DFT results

[PBE+D3(BJ)] As2PI in P3m1: calculated band-gap energy = 0.0 eV
[HSE06@PBE] GeSiO4 in P21, -1.5% biaxial strain parallel to (001), zero out-of-plane strain: calculated band-gap energy = 6.1 eV